initially bare α-Al2O3(1-102), after replacing 1.6 O per nm² by S, 1.22 nm² cell | r2SCAN+rVV10 | mean Bader charge before the modification (surface Al bonded to 1 S of the added atoms) 2.58 e | mean Bader charge after the modification (surface Al bonded to 1 S of the added atoms) 2.53 e | mean length of the intact back bonds to O before the modification (surface Al bonded to 1 S of the added atoms) 1.887 Å | mean length of the intact back bonds to O after the modification (surface Al bonded to 1 S of the added atoms) 1.898 Å
ordered Ga₀.₁₂₅Al₀.₈₇₅N (Cm), point defect Crᵢ, an ordered alloy | r2SCAN meta-GGA (remark: a lower state may be missing) | local moment on the Cr atom (charge -2, in its PAW sphere) 3.01 μB
Hf at an Ru site in a-Ru₈₀P₂₀, mean over sites | RPBE on r2SCAN geometries (remark: the same calculation in r2SCAN missed its lab check; a learned potential made the glass; other atoms move most in some hops; some hops end in hardly any well; sites were chosen for an easy hop of the host's atom) | activation energy of the vacancy hop relative to Ru's own (barrier difference less binding) -0.84 eV
SiO₂(101) (α-cristobalite, 4.9 single silanols/nm²), band of the O-H stretch of hydrogen-bonded OH bonded to Hf and Si (one mode per cell) at the reacting site before the step O-HfCl3* + H2Se → O-HfCl2(SeH)* + HCl (earlier: HfCl4 binds at O-H and loses Cl as HCl), 1.6 nm² cell | DFT (PBEsol) (remark: such values missed their lab check in r2SCAN+rVV10) | harmonic wavenumber 3267 cm-1
amorphous gallium-zinc oxide (1:2 Ga:Zn), Zn atom (bonded to 4 O; 3.84 Å from the defect) at an O vacancy holding one H (charge -1; as H on metal; the missing O was bonded to 1 Ga and 3 Zn; nearest metals Zn at 1.8 Å, Zn at 1.9 Å, Zn at 1.9 Å, Ga at 2.3 Å and Zn at 3.2 Å) | HSE06 on r2SCAN geometries (remark: such values missed their lab check; a learned potential made the glass; metals trap two of the electrons, and in HSE06 such forms are almost never as stable as charge +1) | quadrupole coupling C_Q of ⁶⁷Zn -17.1 MHz
amorphous Ga-Zn oxide (Ga:Zn = 1:5), O atom (bonded to 4 Zn at 1.93 to 2.08 Å), defect-free, quenched sample 3 | LAK on r2SCAN geometries (remark: such values missed their lab check; a learned potential made the glass) | quadrupole coupling C_Q of ¹⁷O 2.00 MHz
interstitial O near the HfO₂/Si(001) interface, 7.8 Å into the Si from interface 2, the lower (001) face of Si against HfO2, bonded to 2 Si at charge 0, Fermi level at the VBM of Si, against O2 molecules | r2SCAN meta-GGA (remark: one site in one model; not converged with the cell's size; not checked against measurements) | formation energy (charge 0) -2.94 eV
halite-structure MgO with 2 B at Mg sites plus 1 Mg vacancy, 16 formula units per cell, lowest arrangement found, stress-free, space group Fmm2 | HSE06 on r2SCAN+rVV10 geometries (remark: not checked against measurements) | calculated band gap 6.2 eV
step in which adsorbed RuF₅ and adsorbed AlH₂ react to give adsorbed RuF₄ and adsorbed AlH₂F on Al/Ru-terminated RuAl(110) | optB88-vdW//rev-vdW-DF2 (remark: this method puts whole depositions too far uphill) | reaction energy (each species adsorbed separately) -2.51 eV
bulk crystalline BaF₂ (Fm-3m), etch reaction BaF2(s) + 2 NH3(g) → BaF2(NH3)2(g) | r2SCAN+rVV10 | overall reaction energy per atom removed 2.68 eV
HfSiO4 (I41/amd), Ti on Hf's site next to interstitial H, charge 0, spin 1/2, about C1 symmetry, nucleus: Ti with 8 O at 2.03 to 2.33 Å, part of the defect and with the most spin | r2SCAN on HSE06 geometries (remark: transition-metal guests' couplings missed their lab check; much of the isotropic part may be the PAW potential's error; the orbital term is left out, and may be large; in a test radical the isotropic part was over 25% off the all-electron value) | isotropic ⁴⁷Ti hyperfine coupling a 27.1 MHz
β-Si3N4(0001) with 6.0 NH2 and 6.0 NH per nm², etch step (*N)SiF3 + Cl2(g) → *NCl + SiClF3(g) (Cl2 breaking the last Si-N back bond; once the site has reacted with 2 HF; the site also has a dative bond), 1.50 nm² cell | r2SCAN+rVV10 (remark: other bonds change too; the reference surface relaxed to a lower form) | zero-point correction to the activation barrier (from the adsorbed state) -0.02 eV | zero-point correction to the transition-state energy (relative to the separated reactants) 0.00 eV | zero-point correction to the reaction energy (from the separated reactants to the separated products) 0.00 eV